Computed values

DFT (r2SCAN) gives NdSbSe (Pnma) a volume per atom of 27.2 Å3/atom.